Relaxed structures from a DFT study of Si substituting for Ni at the coincidence interface of Si-terminated NiSi2(111) with N-terminated TiN(111)

They can include metastable forms and reference structures, such as a clean host or a free molecule. Learned potentials proposed many of the starting structures, and made any amorphous part.

A periodic cell (N48Ni35Si73Ti36), relaxed in r2SCAN with the first 45 atoms held:
192
Lattice="9.52 3.2978 0 -7.616 6.5957 0 -0.0159 -0.3525 24.9285" pbc="T T T"
Ti 0.306 1.656 19.233
Ti 2.287 3.661 19.218
Ti -0.454 4.377 19.205
Ti -3.348 4.911 19.335
Ti -6.318 5.461 19.349
Ti 3.211 0.944 19.36
Ti -2.504 2.222 19.355
Ti 8.033 2.756 19.421
Ti 5.094 3.204 19.421
Ti 4.212 5.913 19.357
Ti 1.45 6.527 19.365
Ti -1.447 7.036 19.392
N 1.895 2.041 20.399
N -0.888 2.814 20.391
N 1.159 4.834 20.39
N 4.813 1.485 20.456
N 6.697 3.858 20.46
N -1.688 5.34 20.525
N 0.177 7.631 20.457
N 0.099 0.089 20.561
N -3.789 3.319 20.61
N 3.753 4.257 20.557
N -4.71 5.871 20.609
N 3.059 7.093 20.62
Si -4.98 4.329 21.495
Si 1.004 1.163 21.707
Si -1.187 4.036 21.697
Si 2.369 4.491 21.696
Si 6.536 4.207 22.139
Si 0.58 7.601 22.135
Si -3.011 7.752 22.138
Ni -3.132 3.182 22.677
Ni -4.908 6.486 22.681
Ni 2.627 6.594 22.68
Ni 0.74 3.223 22.897
Ni 8.427 3.162 22.915
Ni 4.562 3.312 22.918
Ni -1.251 6.493 22.939
Si -1.142 2.089 23.432
Si 2.664 2.154 23.442
Si 0.696 5.419 23.445
Si 6.453 2.124 23.494
Si -3.08 5.336 23.52
Si 4.481 5.473 23.521
Si 2.723 8.744 23.526
Si -3.107 3.56 0.049
Si -4.944 6.843 0.052
Si 2.648 6.906 0.053
Si 0.73 3.568 0.174
Si 4.513 3.617 0.19
Si 8.401 3.574 0.187
Si -1.196 6.821 0.206
Ni 2.643 2.427 0.888
Ni -1.216 2.479 0.894
Ni 6.441 2.474 0.894
Ni 0.764 5.793 0.895
Ni 4.522 5.81 0.946
Ni 2.68 9.069 0.94
Ni -3.1 5.724 0.952
Si 0.718 1.38 1.646
Si -1.163 4.667 1.646
Si 2.634 4.653 1.639
Si -4.989 4.672 1.724
Si 6.422 4.678 1.67
Si -3.082 7.946 1.66
Si 0.746 7.978 1.651
Si -1.217 2.466 3.218
Si 2.613 2.459 3.212
Si 6.417 2.469 3.23
Si 0.719 5.766 3.213
Si 4.524 5.793 3.247
Si 2.619 9.069 3.237
Si -3.122 5.754 3.251
Ni 2.627 4.656 3.942
Ni 0.684 1.38 3.956
Ni -1.185 4.664 3.959
Ni 6.413 4.664 4.004
Ni -3.114 7.957 3.977
Ni 0.706 7.96 3.965
Ni -5.023 4.684 4.053
Si 0.71 3.561 4.736
Si -1.209 6.847 4.73
Si -3.095 3.567 4.753
Si 4.525 3.563 4.774
Si 8.319 3.57 4.756
Si 2.599 6.847 4.758
Si -5.053 6.9 4.795
Si -1.215 4.595 6.343
Si 2.632 4.658 6.278
Si 0.679 7.926 6.288
Si -3.143 7.964 6.309
Si 0.592 1.409 6.37
Si -5.072 4.714 6.355
Si 6.479 4.712 6.407
Ni 8.288 3.47 7.016
Ni -3.181 3.635 7.002
Ni 0.759 3.605 6.985
Ni -1.239 6.839 6.993
Ni 4.518 3.549 7.064
Ni 2.58 6.836 7.056
Ni -5.076 6.927 7.093
Si 6.405 2.425 7.838
Si 4.509 5.744 7.796
Si -3.161 5.825 7.811
Si 0.623 5.772 7.802
Si 2.568 9.049 7.857
Si 2.567 2.526 8.024
Ni -1.269 2.415 8.294
Si 0.504 3.591 9.242
Si -3.132 3.617 9.261
Si 4.491 3.47 9.414
Si 8.22 3.544 9.361
Si 2.434 6.829 9.401
Si -1.287 6.874 9.356
Si -5.228 7.081 9.508
Ni 6.364 2.425 10.132
Ni 0.491 5.737 10.085
Ni 4.449 5.717 10.089
Ni -3.246 5.939 10.074
Ni 0.385 1.554 10.159
Si 2.484 4.446 10.248
Ni 2.445 8.94 10.165
Si -5.018 4.646 10.482
Si -1.492 2.654 10.737
Si 0.442 7.778 11.244
Si -1.478 5.037 11.333
Si -2.841 7.885 11.281
Si 6.508 4.245 11.445
Si 0.425 1.62 12.295
Si -6.199 5.449 12.334
Si 4.315 6.042 12.29
Si 2.275 3.889 12.407
N 4.788 1.539 13.015
N 0.19 7.661 13.024
N 0.262 0.013 13.125
N 1.925 2.276 13.069
N 6.707 3.831 13.14
N 3.794 4.467 13.136
N -1.756 5.343 13.055
N 3.076 7.133 13.119
N -0.748 2.557 13.243
N -3.83 3.175 13.261
N 1.133 4.834 13.279
N -4.792 5.964 13.263
Ti 6.438 2.084 14.206
Ti -2.154 3.72 14.224
Ti -0.203 5.984 14.179
Ti -3.094 6.478 14.184
Ti 3.667 2.621 14.35
Ti -1.25 0.987 14.366
Ti 5.491 4.813 14.421
Ti 1.614 8.187 14.375
Ti 1.734 0.517 14.528
Ti 0.672 3.266 14.494
Ti -4.932 4.354 14.512
Ti 2.607 5.508 14.526
N -1.482 7.064 15.489
N 3.332 1.018 15.59
N 0.389 1.574 15.63
N -2.465 2.113 15.587
N 7.996 2.669 15.582
N 5.172 3.182 15.589
N 2.34 3.774 15.618
N -0.568 4.355 15.555
N -3.347 4.87 15.573
N 1.33 6.572 15.601
N -6.269 5.45 15.653
N 4.215 5.974 15.672
Ti 4.856 1.559 16.827
Ti 2.019 2.13 16.843
Ti -0.88 2.657 16.819
Ti 1.041 4.918 16.824
Ti -1.812 5.429 16.758
Ti -4.62 5.976 16.85
Ti 0.117 7.64 16.837
Ti 0.089 -0.064 16.863
Ti -3.734 3.216 16.855
Ti 6.726 3.755 16.853
Ti 3.903 4.332 16.871
Ti 2.952 7.123 16.895
N 0.716 3.236 17.993
N -2.135 3.81 18.042
N 1.666 0.469 18.063
N -1.247 1.038 18.084
N 6.434 2.123 18.141
N 3.614 2.621 18.083
N -4.976 4.337 18.112
N 5.475 4.855 18.116
N 2.647 5.431 18.067
N -0.204 6.026 18.065
N -3.045 6.522 18.096
N 1.656 8.201 18.119

A periodic cell (N48Ni35Si73Ti36), relaxed in r2SCAN with the first 45 atoms held:
192
Lattice="9.52 3.2978 0 -7.616 6.5957 0 -0.0159 -0.3525 24.9285" pbc="T T T"
Ti 0.306 1.656 19.233
Ti 2.287 3.661 19.218
Ti -0.454 4.377 19.205
Ti -3.348 4.911 19.335
Ti -6.318 5.461 19.349
Ti 3.211 0.944 19.36
Ti -2.504 2.222 19.355
Ti 8.033 2.756 19.421
Ti 5.094 3.204 19.421
Ti 4.212 5.913 19.357
Ti 1.45 6.527 19.365
Ti -1.447 7.036 19.392
N 1.895 2.041 20.399
N -0.888 2.814 20.391
N 1.159 4.834 20.39
N 4.813 1.485 20.456
N 6.697 3.858 20.46
N -1.688 5.34 20.525
N 0.177 7.631 20.457
N 0.099 0.089 20.561
N -3.789 3.319 20.61
N 3.753 4.257 20.557
N -4.71 5.871 20.609
N 3.059 7.093 20.62
Si -4.98 4.329 21.495
Si 1.004 1.163 21.707
Si -1.187 4.036 21.697
Si 2.369 4.491 21.696
Si 6.536 4.207 22.139
Si 0.58 7.601 22.135
Si -3.011 7.752 22.138
Ni -3.132 3.182 22.677
Ni -4.908 6.486 22.681
Ni 2.627 6.594 22.68
Ni 0.74 3.223 22.897
Ni 8.427 3.162 22.915
Ni 4.562 3.312 22.918
Ni -1.251 6.493 22.939
Si -1.142 2.089 23.432
Si 2.664 2.154 23.442
Si 0.696 5.419 23.445
Si 6.453 2.124 23.494
Si -3.08 5.336 23.52
Si 4.481 5.473 23.521
Si 2.723 8.744 23.526
Si -3.085 3.578 0.053
Si -4.922 6.863 0.054
Si 2.67 6.933 0.059
Si 0.761 3.591 0.176
Si 4.537 3.641 0.194
Si 8.425 3.598 0.19
Si -1.171 6.844 0.208
Ni 2.672 2.449 0.901
Ni -1.183 2.506 0.893
Ni 6.467 2.497 0.896
Ni 0.794 5.818 0.897
Ni -3.073 5.749 0.959
Ni 4.546 5.839 0.951
Ni 2.707 9.104 0.95
Si 2.663 4.678 1.647
Si 0.747 1.415 1.668
Si -4.962 4.704 1.733
Si -1.13 4.695 1.65
Si 6.454 4.706 1.662
Si -3.051 7.972 1.672
Si 0.778 8.006 1.654
Si -1.16 2.519 3.222
Si 2.663 2.499 3.23
Si 6.467 2.514 3.235
Si 0.773 5.811 3.219
Si -3.074 5.799 3.262
Si 4.57 5.84 3.252
Si 2.669 9.128 3.252
Ni 0.734 1.445 3.998
Ni -1.131 4.717 3.962
Ni 2.678 4.696 3.955
Ni 6.471 4.717 3.984
Ni -3.058 8.002 4.002
Ni 0.764 8.011 3.965
Ni -4.977 4.734 4.064
Si -3.04 3.619 4.75
Si -1.141 6.898 4.745
Si 0.761 3.629 4.783
Si 4.594 3.622 4.771
Si 8.369 3.623 4.771
Si 2.65 6.894 4.771
Si -5.002 6.952 4.817
Si 2.715 4.716 6.292
Si -3.077 8.043 6.333
Si 0.752 8.005 6.291
Si 0.646 1.513 6.446
Si -1.144 4.67 6.351
Si -5.005 4.781 6.368
Si 6.545 4.773 6.39
Ni 8.352 3.544 7.035
Ni -3.103 3.692 6.995
Ni -1.164 6.924 7.011
Ni 4.615 3.635 7.056
Ni 0.822 3.73 7.055
Ni 2.648 6.894 7.069
Ni -5.019 7.005 7.121
Si 4.585 5.806 7.847
Si -3.09 5.889 7.799
Si 6.455 2.517 7.875
Si 2.717 2.618 7.928
Si 0.705 5.872 7.866
Si 2.631 9.096 7.881
Ni -1.118 2.505 8.33
Si -3.021 3.691 9.24
Si 0.759 3.566 9.334
Si 8.32 3.587 9.357
Si 2.644 6.772 9.438
Si -1.247 6.961 9.355
Si 4.607 3.631 9.507
Si -5.141 7.095 9.52
Ni -3.147 5.989 10.047
Ni 6.485 2.454 10.143
Ni 4.662 5.814 10.128
Ni 0.452 1.546 10.229
Ni 2.712 2.698 10.225
Ni 2.512 8.917 10.178
Si 0.552 5.68 10.376
Si -4.891 4.735 10.527
Si -1.449 2.627 10.726
Si 4.572 1.533 11.22
Si 0.53 7.958 11.317
Si 6.494 4.275 11.431
Si -1.672 4.963 11.4
Si 2.334 3.739 12.223
Si 0.407 1.587 12.348
Si -6.218 5.444 12.339
Si 4.308 6.029 12.284
N 4.767 1.561 13.006
N 0.196 7.664 13.043
N 6.696 3.836 13.135
N 3.782 4.444 13.075
N 1.165 4.774 13.141
N -1.793 5.33 13.089
N 3.075 7.126 13.109
N 0.24 -0.014 13.159
N 1.903 2.205 13.165
N -0.767 2.544 13.262
N -3.84 3.169 13.273
N -4.803 5.955 13.273
Ti 6.415 2.073 14.183
Ti -2.16 3.697 14.242
Ti -0.184 5.962 14.155
Ti -3.102 6.498 14.157
Ti -1.271 0.974 14.382
Ti 3.63 2.629 14.359
Ti 5.47 4.804 14.411
Ti 1.622 8.177 14.401
Ti 1.728 0.521 14.537
Ti 0.686 3.278 14.455
Ti -4.942 4.343 14.516
Ti 2.593 5.467 14.453
N -0.573 4.351 15.543
N -1.487 7.056 15.47
N 3.326 1.01 15.596
N 0.38 1.572 15.638
N -2.478 2.105 15.593
N 7.986 2.658 15.586
N 5.166 3.175 15.585
N 2.33 3.773 15.605
N -3.36 4.868 15.574
N 1.327 6.551 15.58
N -6.276 5.438 15.661
N 4.198 5.961 15.657
Ti 4.848 1.554 16.825
Ti 2.012 2.129 16.843
Ti -0.882 2.662 16.82
Ti 1.035 4.911 16.805
Ti -1.82 5.426 16.751
Ti 0.104 7.632 16.827
Ti 0.085 -0.078 16.874
Ti -3.741 3.201 16.858
Ti 6.722 3.752 16.858
Ti 3.894 4.332 16.863
Ti -4.634 5.967 16.858
Ti 2.942 7.101 16.881
N 0.712 3.237 17.992
N -2.141 3.808 18.04
N 1.662 0.469 18.065
N -1.248 1.037 18.081
N 6.433 2.117 18.139
N 3.611 2.619 18.082
N -4.986 4.329 18.108
N 5.468 4.85 18.116
N 2.641 5.423 18.064
N -0.206 6.019 18.058
N -3.049 6.52 18.094
N 1.653 8.192 18.115

A periodic cell (N48Ni35Si73Ti36), relaxed in r2SCAN with the first 45 atoms held:
192
Lattice="9.52 3.2978 0 -7.616 6.5957 0 -0.0159 -0.3525 24.9285" pbc="T T T"
Ti 0.306 1.656 19.233
Ti 2.287 3.661 19.218
Ti -0.454 4.377 19.205
Ti -3.348 4.911 19.335
Ti -6.318 5.461 19.349
Ti 3.211 0.944 19.36
Ti -2.504 2.222 19.355
Ti 8.033 2.756 19.421
Ti 5.094 3.204 19.421
Ti 4.212 5.913 19.357
Ti 1.45 6.527 19.365
Ti -1.447 7.036 19.392
N 1.895 2.041 20.399
N -0.888 2.814 20.391
N 1.159 4.834 20.39
N 4.813 1.485 20.456
N 6.697 3.858 20.46
N -1.688 5.34 20.525
N 0.177 7.631 20.457
N 0.099 0.089 20.561
N -3.789 3.319 20.61
N 3.753 4.257 20.557
N -4.71 5.871 20.609
N 3.059 7.093 20.62
Si -4.98 4.329 21.495
Si 1.004 1.163 21.707
Si -1.187 4.036 21.697
Si 2.369 4.491 21.696
Si 6.536 4.207 22.139
Si 0.58 7.601 22.135
Si -3.011 7.752 22.138
Ni -3.132 3.182 22.677
Ni -4.908 6.486 22.681
Ni 2.627 6.594 22.68
Ni 0.74 3.223 22.897
Ni 8.427 3.162 22.915
Ni 4.562 3.312 22.918
Ni -1.251 6.493 22.939
Si -1.142 2.089 23.432
Si 2.664 2.154 23.442
Si 0.696 5.419 23.445
Si 6.453 2.124 23.494
Si -3.08 5.336 23.52
Si 4.481 5.473 23.521
Si 2.723 8.744 23.526
Si -3.089 3.573 0.053
Si -4.927 6.859 0.055
Si 2.667 6.927 0.055
Si 0.759 3.585 0.177
Si 4.534 3.635 0.194
Si 8.422 3.591 0.19
Si -1.175 6.836 0.206
Ni 2.671 2.444 0.908
Ni -1.188 2.501 0.893
Ni 6.464 2.486 0.895
Ni 0.791 5.815 0.896
Ni -3.079 5.744 0.954
Ni 4.539 5.832 0.952
Ni 2.701 9.094 0.952
Si -1.134 4.691 1.644
Si 0.743 1.404 1.664
Si -4.965 4.697 1.733
Si 2.657 4.674 1.651
Si 6.448 4.696 1.655
Si -3.052 7.962 1.677
Si 0.773 7.998 1.663
Si -1.162 2.501 3.221
Si 2.66 2.483 3.236
Si 6.465 2.495 3.233
Si 0.769 5.801 3.216
Si -3.076 5.785 3.256
Si 4.562 5.822 3.252
Si 2.665 9.105 3.254
Ni -1.132 4.708 3.949
Ni 0.733 1.416 3.989
Ni 2.666 4.683 3.967
Ni 6.462 4.695 3.971
Ni -3.052 7.982 4.012
Ni 0.758 7.994 3.984
Ni -4.975 4.717 4.064
Si -3.031 3.597 4.739
Si 0.747 3.599 4.771
Si 4.582 3.608 4.763
Si 8.363 3.61 4.774
Si -5.001 6.931 4.809
Si -1.142 6.877 4.767
Si 2.65 6.881 4.776
Si -1.14 4.679 6.328
Si 2.681 4.702 6.303
Si -3.068 8.016 6.336
Si 0.751 7.979 6.313
Si 0.647 1.477 6.436
Si -4.996 4.746 6.364
Si 6.509 4.73 6.359
Ni 8.338 3.534 7.044
Ni 4.579 3.614 7.043
Ni -3.086 3.65 6.979
Ni 0.788 3.68 7.036
Ni -1.152 6.903 7.057
Ni 2.657 6.869 7.078
Ni -5.008 6.974 7.11
Si -3.06 5.84 7.795
Si 4.587 5.785 7.846
Si 2.626 9.051 7.843
Si 6.412 2.492 7.87
Si 2.685 2.613 7.899
Si 0.733 5.843 7.913
Ni -0.898 2.356 8.581
Si -3.043 3.681 9.213
Si 8.27 3.455 9.332
Si 0.789 3.757 9.322
Si -1.191 6.933 9.449
Si -4.937 7.041 9.438
Si 4.573 3.638 9.501
Si 2.571 6.799 9.488
Ni -3.088 5.935 10.049
Ni 6.435 2.462 10.144
Ni 4.632 5.831 10.112
Ni 2.581 9.041 10.137
Si 0.574 1.49 10.188
Ni 2.639 2.672 10.206
Ni 0.583 5.797 10.213
Si -4.894 4.734 10.519
Si -1.623 2.734 10.787
Si 4.571 1.509 11.214
Si 0.478 7.832 11.268
Si -1.4 5.056 11.362
Si 6.514 4.238 11.46
Si 2.318 3.759 12.216
Si -6.198 5.445 12.342
Si 4.299 6.031 12.276
Si 0.401 1.595 12.429
N 4.762 1.556 12.999
N 0.198 7.681 13.03
N 0.245 -0.017 13.146
N 3.776 4.445 13.058
N -1.759 5.342 13.065
N 3.073 7.134 13.102
N 1.902 2.213 13.159
N 6.699 3.828 13.152
N 1.169 4.776 13.153
N -0.773 2.552 13.252
N -3.843 3.168 13.264
N -4.796 5.96 13.274
Ti -0.175 5.968 14.148
Ti -3.086 6.492 14.148
Ti 6.419 2.07 14.196
Ti -2.165 3.723 14.236
Ti -1.287 0.981 14.403
Ti 3.635 2.627 14.35
Ti 5.464 4.809 14.411
Ti 1.615 8.179 14.389
Ti 0.693 3.295 14.475
Ti -4.937 4.344 14.512
Ti 2.599 5.469 14.456
Ti 1.735 0.513 14.551
N -0.572 4.354 15.542
N -1.485 7.057 15.47
N 3.331 1.012 15.594
N 0.38 1.574 15.637
N -2.479 2.112 15.591
N 7.987 2.659 15.586
N 5.165 3.177 15.584
N 2.332 3.773 15.604
N -3.357 4.873 15.569
N 1.331 6.554 15.579
N -6.274 5.439 15.658
N 4.2 5.964 15.657
Ti -1.814 5.43 16.746
Ti 4.847 1.555 16.825
Ti 2.011 2.129 16.846
Ti -0.88 2.661 16.823
Ti 1.037 4.915 16.809
Ti 0.107 7.635 16.826
Ti 0.086 -0.078 16.876
Ti -3.736 3.199 16.851
Ti 6.72 3.752 16.857
Ti 3.893 4.331 16.86
Ti -4.626 5.965 16.855
Ti 2.945 7.105 16.878
N 0.713 3.239 17.993
N -2.14 3.809 18.038
N 1.664 0.467 18.064
N -1.249 1.037 18.081
N 6.433 2.118 18.139
N 3.612 2.62 18.082
N -4.983 4.329 18.107
N 5.468 4.851 18.116
N 2.642 5.425 18.064
N -0.205 6.021 18.06
N -3.047 6.52 18.094
N 1.654 8.192 18.115

A periodic cell (N48Ni35Si73Ti36), relaxed in r2SCAN with the first 45 atoms held:
192
Lattice="9.52 3.2978 0 -7.616 6.5957 0 -0.0159 -0.3525 24.9285" pbc="T T T"
Ti 0.306 1.656 19.233
Ti 2.287 3.661 19.218
Ti -0.454 4.377 19.205
Ti -3.348 4.911 19.335
Ti -6.318 5.461 19.349
Ti 3.211 0.944 19.36
Ti -2.504 2.222 19.355
Ti 8.033 2.756 19.421
Ti 5.094 3.204 19.421
Ti 4.212 5.913 19.357
Ti 1.45 6.527 19.365
Ti -1.447 7.036 19.392
N 1.895 2.041 20.399
N -0.888 2.814 20.391
N 1.159 4.834 20.39
N 4.813 1.485 20.456
N 6.697 3.858 20.46
N -1.688 5.34 20.525
N 0.177 7.631 20.457
N 0.099 0.089 20.561
N -3.789 3.319 20.61
N 3.753 4.257 20.557
N -4.71 5.871 20.609
N 3.059 7.093 20.62
Si -4.98 4.329 21.495
Si 1.004 1.163 21.707
Si -1.187 4.036 21.697
Si 2.369 4.491 21.696
Si 6.536 4.207 22.139
Si 0.58 7.601 22.135
Si -3.011 7.752 22.138
Ni -3.132 3.182 22.677
Ni -4.908 6.486 22.681
Ni 2.627 6.594 22.68
Ni 0.74 3.223 22.897
Ni 8.427 3.162 22.915
Ni 4.562 3.312 22.918
Ni -1.251 6.493 22.939
Si -1.142 2.089 23.432
Si 2.664 2.154 23.442
Si 0.696 5.419 23.445
Si 6.453 2.124 23.494
Si -3.08 5.336 23.52
Si 4.481 5.473 23.521
Si 2.723 8.744 23.526
Si -3.076 3.619 0.053
Si -4.913 6.903 0.051
Si 2.679 6.973 0.056
Si 0.774 3.638 0.173
Si 8.439 3.65 0.187
Si 4.544 3.69 0.19
Si -1.152 6.891 0.205
Ni 2.684 2.499 0.899
Ni -1.169 2.564 0.897
Ni 6.478 2.554 0.878
Ni -3.054 5.804 0.95
Ni 0.808 5.863 0.899
Ni 4.551 5.891 0.942
Ni 2.719 9.157 0.948
Si 6.463 4.766 1.646
Si 0.787 8.061 1.636
Si 0.761 1.473 1.663
Si 2.678 4.732 1.653
Si -4.942 4.762 1.717
Si -1.116 4.758 1.659
Si -3.033 8.031 1.66
Si -1.131 2.621 3.225
Si 2.688 2.586 3.225
Si 6.491 2.607 3.211
Si -6.827 5.917 3.246
Si 0.802 5.893 3.22
Si 4.59 5.929 3.242
Si -3.04 5.894 3.251
Ni 0.779 8.099 3.93
Ni 0.759 1.536 3.99
Ni -4.938 4.83 4.038
Ni -1.104 4.826 3.984
Ni 2.716 4.778 3.973
Ni 6.49 4.819 3.954
Ni -3.018 8.104 3.978
Si -3.008 3.717 4.744
Si 8.383 3.716 4.729
Si 2.674 6.999 4.727
Si 0.786 3.725 4.779
Si 4.636 3.715 4.78
Si -1.116 7.015 4.768
Si -4.954 7.056 4.779
Si 4.582 1.585 6.316
Si 2.75 4.838 6.319
Si -4.949 4.896 6.336
Si 0.774 8.123 6.256
Si 0.684 1.655 6.43
Si -1.096 4.811 6.384
Si 6.566 4.915 6.351
Ni 8.364 3.677 6.97
Ni -3.054 3.831 6.99
Ni 0.86 3.853 7.044
Ni 2.674 7.036 6.994
Ni -1.127 7.086 7.048
Ni 4.673 3.757 7.068
Ni -4.971 7.135 7.057
Si -6.83 5.931 7.742
Si -3.055 6.024 7.789
Si 4.604 5.959 7.787
Si 2.733 2.757 7.898
Si 0.753 5.996 7.863
Si 6.504 2.709 8.049
Ni -1.025 2.708 8.297
Si 8.498 3.856 9.193
Si -2.933 3.833 9.261
Si 0.825 3.902 9.411
Si 2.637 6.957 9.351
Si -5.051 7.257 9.442
Si -1.218 7.251 9.388
Si 4.892 3.782 9.767
Ni -6.868 5.871 10.014
Ni 4.639 6.048 10.012
Ni -3.051 6.144 10.049
Ni 0.584 6.093 10.148
Ni 0.574 1.8 10.191
Ni 2.851 2.861 10.171
Si -4.844 4.919 10.457
Si 0.513 8.473 10.569
Si -1.48 2.616 10.709
Si 4.459 1.546 11.224
Si -1.426 5.102 11.318
Si 6.816 3.751 11.368
Si 2.384 3.697 12.178
Si 4.34 5.969 12.178
Si 1.212 6.459 12.213
Si 0.389 1.62 12.312
Si -6.251 5.509 12.257
N 2.893 7.083 12.856
N 4.782 1.557 12.97
N 3.796 4.441 13.049
N 0.218 -0.006 13.11
N 1.892 2.235 13.146
N 6.737 3.734 13.125
N 1.225 4.871 13.054
N -1.745 5.32 13.059
N -4.841 5.911 13.235
N 5.636 6.447 13.226
N 0.226 7.502 13.212
N -0.775 2.553 13.254
Ti -3.119 6.474 14.136
Ti -2.18 3.688 14.191
Ti -1.18 8.609 14.192
Ti -1.266 0.968 14.38
Ti 3.645 2.604 14.351
Ti 5.498 4.772 14.358
Ti -0.303 5.915 14.364
Ti 1.726 0.525 14.504
Ti 0.677 3.272 14.461
Ti -4.959 4.331 14.481
Ti 2.638 5.401 14.528
Ti 1.62 8.206 14.475
N -3.39 4.844 15.544
N -1.516 7.041 15.519
N 3.324 0.996 15.582
N 0.383 1.576 15.62
N -2.484 2.096 15.571
N 7.981 2.651 15.604
N 5.172 3.16 15.57
N 2.332 3.756 15.605
N -0.595 4.312 15.582
N -6.27 5.429 15.648
N 4.214 5.948 15.65
N 1.355 6.537 15.624
Ti 4.849 1.533 16.825
Ti 2.018 2.135 16.824
Ti -0.891 2.664 16.804
Ti -3.747 3.179 16.831
Ti 6.732 3.737 16.849
Ti 1.046 4.894 16.837
Ti -1.849 5.4 16.766
Ti -4.655 5.962 16.834
Ti 0.095 -0.084 16.87
Ti 3.893 4.322 16.859
Ti 2.954 7.095 16.901
Ti 0.113 7.627 16.865
N 0.711 3.224 17.995
N -2.151 3.793 18.044
N 1.667 0.472 18.063
N -1.247 1.033 18.078
N 6.429 2.113 18.145
N 3.613 2.612 18.079
N -4.978 4.326 18.103
N 5.473 4.843 18.111
N 2.646 5.416 18.068
N -0.214 6.009 18.063
N -3.056 6.514 18.094
N 1.66 8.196 18.12
